First-principles data

Task: estimate the PBEsol result for a (10-10) film of SnCu (about 7 Å thick, with Au for the outermost Sn).
Answer: work function φ 4.90 eV